Calculated properties

ωB97X-D3(BJ) gives gaseous BeMe2⁺ (doublet, cation of: dimethylberyllium) a shortest Be-C distance (center to ligand) of 1.680 Å, a longest Be-C distance (center to ligand) of 1.907 Å and a C-Be-C angle of 180 degrees.